## tetragonal Na2SiMoN4 (I-4), +3% biaxial strain in the (001) plane
r²SCAN results
remark: doubtful
harmonic mean of the directional hole effective masses: 1.732 m_0

## tetragonal Pb4GeSe5 (I4)
GLLB-SC results
harmonic mean of the directional hole effective masses: 0.251 m_0

## cubic AgTaO3 (Pm-3m)
mBJ+SOC results
harmonic mean of the directional hole effective masses: 1.872 m_0

## Tl2SeCl4Br2 (I4/mmm), -1.5% biaxial strain in the (001) plane
SCAN results
harmonic mean of the directional hole effective masses: 6.100 m_0

## trigonal NaZnCoH6 (P312)
GGA-PBEsol results
remark: doubtful
harmonic mean of the directional hole effective masses: 1.872 m_0

## rhombohedral C4Cl3CoO4Si (R3), at 4.5 GPa
rVV10 results
remark: doubtful
harmonic mean of the directional hole effective masses: 5.272 m_0

## cubic C4H12Br4FeAs (F-43m), at 1 GPa
r2SCAN+D3(BJ) results
harmonic mean of the directional hole effective masses: 0.979 m_0
maximum site-projected spin moment: 3.844 μB

## KGeP (R3m)
GGA-PBEsol results
harmonic mean of the directional hole effective masses: 0.334 m_0
G_VRH: 27.02 GPa
modulus of elasticity (Hill average): 66.00 GPa
c11: 89.16 GPa
c12: 22.53 GPa

## cubic MnCoAl4O8 (F-43m)
r²SCAN results
remark: not the ground state; doubtful
harmonic mean of the directional hole effective masses: 1.834 m_0

## hexagonal MgHCl (P63/mmc), +2.25% biaxial strain in the (11-20) plane
GLLB-SC results
harmonic mean of the directional hole effective masses: 1.051 m_0

## trigonal Ga2Zn2O5 (P-3m1)
rev-vdW-DF2 results
remark: doubtful
harmonic mean of the directional hole effective masses: 1.293 m_0

## rhombohedral ScCsSe2 (R-3m)
AM05+U results
harmonic mean of the directional hole effective masses: 0.375 m_0

## monoclinic Ga2AlBN4 (Pm)
GGA-PBEsol results
harmonic mean of the directional hole effective masses: 0.618 m_0

## triclinic C14H14F2N2OZn (P-1)
rVV10 results
remark: doubtful
harmonic mean of the directional hole effective masses: 1.857 m_0

## Ca4Ti3O10 (I4/mmm), at 20 GPa
r²SCAN results
harmonic mean of the directional hole effective masses: 1.223 m_0

## monoclinic Pb2H2Cl4 (P21/c)
rMS-RPBEl results
harmonic mean of the directional hole effective masses: 1.325 m_0

## Al4SnSe8 (R3m)
r²SCAN results
remark: doubtful: the gap is so narrow that the bands may be inverted
harmonic mean of the directional hole effective masses: 0.663 m_0

## InAl5SbAs5 (Pmm2)
GGA-PBEsol results
harmonic mean of the directional hole effective masses: 0.362 m_0
G_VRH: 34.42 GPa
modulus of elasticity (Hill average): 87.94 GPa
νH: 0.278
Vickers hardness HV from an empirical formula: 5.197 GPa

## Mg4ZnSeTe4 (Cm), +1.5% biaxial strain in the (001) plane
PBEsol+D4 results
harmonic mean of the directional hole effective masses: 0.378 m_0

## tetragonal Al2CS (P-4m2)
r²SCAN results
harmonic mean of the directional hole effective masses: 0.488 m_0

## N-Nb2O5, +3% biaxial strain in the (100) plane
r²SCAN results
harmonic mean of the directional hole effective masses: 8.896 m_0
E_strain: 20.42 meV/atom
avg. in-plane stress (+ = tension): 7.620 GPa

## tetragonal KF5 (I41/amd)
HSE results
remark: doubtful
harmonic mean of the directional hole effective masses: 0.470 m_0

## monoclinic AuCl3 (P21/c), +1% biaxial strain in the (001) plane
LDA results
remark: doubtful
harmonic mean of the directional hole effective masses: 2.168 m_0

## trigonal Al6Se5S (P3m1), -1.5% biaxial strain in the (0001) plane
r2SCAN+D3(BJ) results
harmonic mean of the directional hole effective masses: 0.543 m_0
E_strain: 4.555 meV/atom
avg. in-plane stress (+ = tension): -2.019 GPa

## γ-GaSe (R3m), +1.5% uniaxial strain along [11-20]
r2SCAN+D3(BJ) results
harmonic mean of the directional hole effective masses: 0.302 m_0
E_strain: 1.533 meV/atom
applied uniaxial stress (σ > 0 for tension): 1.383 GPa
experiment: GaSe (phase not stated): hole mass 0.5 m_e (density-of-states, approximate value, p-type, Hall constant)

## XeC2O4F2 (C2/m)
HSE06+D3(BJ) results
remark: doubtful
harmonic mean of the directional hole effective masses: 4.865 m_0

## monoclinic HfGeO4 (P21/c)
r²SCAN results
harmonic mean of the directional hole effective masses: 1.817 m_0

## monoclinic NaKIn2O2 (Cm)
MS-PBEl results
remark: doubtful: the gap is so narrow that the bands may be inverted
harmonic mean of the directional hole effective masses: 0.786 m_0

## tetragonal ordered Hg0.2Zn0.8S (I-4)
GGA-PBEsol results
harmonic mean of the directional hole effective masses: 0.310 m_0

## monoclinic Cs4MgCdSn2 (C2/m)
r²SCAN results
remark: doubtful
harmonic mean of the directional hole effective masses: 0.884 m_0

## InAlWO6 (P-31c), +1.2% biaxial strain in the (11-20) plane
r²SCAN results
remark: doubtful
harmonic mean of the directional hole effective masses: 1.949 m_0

## triclinic C26H26Br2N2O3 (P-1)
MS0 results
remark: doubtful
harmonic mean of the directional hole effective masses: 2.261 m_0